First-principles data

protonolysis reaction Mo(OH)₂Cl₃(g) + H₂O(g) → Mo(OH)₃Cl₂(g) + HCl(g) / r²SCAN-D4//ωB97X-D3(BJ) (remark: the same calculation in ωB97M-V missed its lab check on transition metals' reaction enthalpies) / reaction enthalpy at 298 K: 6.2 kJ/mol
metathesis reaction CuI + BCl₃ → CuCl + BCl₂I in the gas phase / PBE0-D3(BJ)//ωB97X-D3(BJ) (remark: not checked against measurements) / reaction enthalpy at 298 K: 71.5 kJ/mol